Computed values

[MS0] GaIn5P6 (space group C2, monoclinic): mean electron mass = 0.09 electron masses
[vdW-DF2] Ti6In2N (space group Fm-3m), (111) surface, 19.1 Å film: density of states within about 0.2 eV of the Fermi level = 1.430 states/eV per atom
[PBEsol+DMFT] In2V4CN (space group P-3m1, trigonal): largest lasting moment of a d shell in the paramagnet = 0.288 μB, largest instantaneous moment of a d shell = 1.862 μB, mass enhancement of the quasiparticles = 1.318
[AM05] Ga3ZnLa (space group P-1, triclinic), neutral La(Zn), 30-atom supercell, elemental reference states (remark: doubtful: it includes the strain energy of another functional's geometry): defect formation energy = 0.3 eV